Simulation summary

- regular silicon-oxygen bond near the interface of amorphous HfO2 on amorphous SiO2, 1.3 Å into the amorphous SiO2 from interface 1, total charge 0, reaction: Si-O + a free H atom → Si• + H-O: r²SCAN (remark: one path at one site in one model; the bonds that change differ from those named; the path may cross electronic states; an end point may not be fully relaxed; more than one step, with one saddle converged; not checked against measurements) energy of the transition state relative to the neutral site alone and a free H atom 1.92 eV
- near-interface oxygen vacancy in a-SiO2/a-InGaZnO4, 5.9 Å into the amorphous SiO2 from interface 2, total charge 0, reaction: Si-Si + a free H atom → Si• + H-Si, or a bridge of H: r2SCAN+rVV10 (remark: one path at one site in one model; not checked against measurements) energy of the transition state relative to the neutral site alone and a free H atom -0.15 eV